{"compound": "LuGa₇B₈F₃₂", "space_group": "No. 121", "system": "start: r²SCAN", "method": "GW (G₀W₀@r²SCAN)", "calculated E_gap [eV]": 3.04}
{"compound": "HfNbGe", "space_group": "I4/mmm", "system": "(112) surface", "method": "PBEsol", "surface energy γ [J/m²]": 2.04}
{"compound": "intermetallic ScZrFe₄", "space_group": "No. 216", "method": "r²SCAN", "D_calc [g/cm3]": 6.76, "energy relative to competing phases [meV per atom]": -11, "crystal binding energy relative to isolated atoms [eV per atom]": 4.94, "total density of states (TDOS) at E_F [per eV per atom]": 0.34}
{"compound": "neodymium yttrium telluride (NdYTe₂)", "space_group": "No. 160", "method": "r²SCAN+rVV10", "heat of formation [eV per atom]": -1.64}
{"compound": "Zr3TiO8", "space_group": "I-42m", "system": "Sr on Zr's site", "method": "r²SCAN, against HSE06's band edges", "acceptor charge transition level referenced to the VBM [eV]": 0.86, "depth of the defect's deepest level from the nearer band edge [eV]": 0.86, "defect emission peak energy [eV]": 3.27, "classical capture barrier [eV]": 2.27}
{"compound": "intermetallic La₂Pd₅Ga₃", "space_group": "No. 115", "method": "r²SCAN", "heat of formation [eV per atom]": -0.82}
{"compound": "Ge4SeS3", "space_group": "P-1", "system": "Co on Ge's site", "method": "the study of a defect (r²SCAN+rVV10, against HSE06's band edges)", "defect formation energy (DFE) with E_F at the center of the band gap, under defect-favoring growth conditions [eV]": 1.22}
{"compound": "technetium iron silicide (TcFeSi)", "space_group": "No. 156", "method": "r²SCAN", "heat of formation [eV per atom]": -0.29}
{"compound": "alacranite (As₈S₉)", "system": "gap: G0W0, wavelength: 589, thickness: 500", "method": "r²SCAN+rVV10 with independent particles and G0W0's gap, where absorption reaches 1 per μm", "absorption onset (α = 1 μm⁻¹) [eV]": 3.06}
{"compound": "intermetallic TaPt₁₂Ag₃ (114)", "space_group": "No. 123", "method": "RPBE", "RPBE adsorption energy of O [eV]": -0.50, "RPBE adsorption energy of C [eV]": 1.33, "RPBE adsorption energy difference E_ads(C) − E_ads(O) [eV]": 1.831}
{"compound": "intermetallic ScTi", "space_group": "No. 57", "system": "spin polarisation off", "method": "r²SCAN+rVV10", "atomic volume [Å^3/atom]": 21.0}
{"compound": "LiMg₃P₃O₁₁", "space_group": "No. 62", "method": "r²SCAN", "calculated E_gap [eV]": 6.32}